First-principles data

diffusion of the interstitial C along the (011) twin boundary in C54 TiSi2, with a the shortest axis and c the longest
functional: r2SCAN meta-GGA
remark: not checked against measurements
segregation energy from the same defect in bulk TiSi2 (negative if bound): -0.14 eV